ordered CaSe0.25Te0.75 (space group Cmmm, No. 65) by DD-PBE0 => computed electronic band gap 2.5 eV
NaOsF6 (sodium osmium fluoride) (space group R-3m, No. 166) by PBEsol (remark: doubtful: the cell is unstable against strain in DFT) => elastic stiffness c11 -1.53 GPa, elastic stiffness c12 47.93 GPa, elastic stiffness c13 14.67 GPa, elastic stiffness c33 31.45 GPa, elastic stiffness c44 4.80 GPa